[ωB97M-V/SMD//B3LYP-D4] first transition state in the aqueous cleavage of the Si-C bond of SiF3-CH2Cl (a cluster model of a low-k film, as made or after a plasma) by acid hydrolysis with H3O⁺, 3 further explicit waters, etchant at 1 mol/L, associative path; at this point: Si-O forms and H transfer: Si–C(leaving group) Wiberg bond index = 0.71, IAO charge on the central Si atom = 1.95 e, leaving C atom charge (IAO) = -0.69 e, Wiberg bond index of the forming Si–O bond = 0.45
[r2SCAN + harmonic transition-state theory] titanium aluminum nitride (TiAlN2) (I41/amd), diffusion of interstitial S, resting configuration: S substituting for N, displaced N atom pushed off its site, maximum-diffusivity direction within the (001) plane, P_S2 = 1 bar, dilute solution assumed, no compound formed (remark: not checked against measurements; the small cell strains the interstitial, raising its energy; the small cell strains the saddle, raising its energy; one saddle of the network is mostly a move of host atoms, with an assumed prefactor; a lower path may have been missed): log10 permeability in atoms/(m·s) at 100 °C = -107.9, log10 permeability in atoms/(m·s) at 400 °C = -52.3, log10 permeability in atoms/(m·s) at 800 °C = -26.3